Simulation summary

## YAu2Al2 (I4/mmm)
r²SCAN results
lattice constant a: 4.120 Å
lattice constant c: 11.57 Å
density: 9.077 g/cm³
mean distance to the nearest neighbour: 2.696 Å